Computed values

compound & space group & method & volume per atom [Å^3/atom] \\
\hline
orthorhombic ordered Cd0.5Hg0.5Te & Pmn2_1 & PET-OMat-S+D3(BJ) (machine-learned potential) & 34.9 \\